Simulation summary

ωB97X-D3(BJ) predicts that gaseous ZnFI⁻ (doublet, anion of: fluoroiodozinc) has a Zn-F distance of 1.867 Å, a Zn-I distance of 2.635 Å and a F-Zn-I angle of 118 degrees. ωB97X-D3(BJ) predicts that the MoF6 + Zn(C2H5)2 → Mo(C2H5)F5 + Zn(C2H5)F TS (ligand exchange, gas phase) (singlet path) has a Zn-F distance (forming bond) of 2.41 Å and a Zn-F Mayer bond order (forming bond) of 0.05. ωB97X-D3(BJ) gives the entrance-channel complex of the gas-phase ZrF4 + Zn(C2H5)2 → Zr(C2H5)F3 + Zn(C2H5)F exchange reaction (singlet) a Zn-F distance (bond that the reaction forms) of 2.73 Å and a Zn-F Mayer bond order (bond that the reaction forms) of 0.05. ωB97X-D3(BJ) gives the entrance-channel complex of the gas-phase AlF3 + Zn(C2H5)2 → Al(C2H5)F2 + Zn(C2H5)F exchange reaction (singlet) a Zn-F distance (bond that the reaction forms) of 2.66 Å and a Zn-F Mayer bond order (bond that the reaction forms) of 0.07. ωB97X-D3(BJ) predicts that the gas-phase ligand exchange MoF6 + Zn(C2H5)2 → Mo(C2H5)F5 + Zn(C2H5)F has a Zn-F distance (new bond in the second product) of 1.76 Å, a Zn-F Mayer bond order (new bond in the second product) of 0.79 and a Hirshfeld charge on the Zn in the second product of 0.56 e.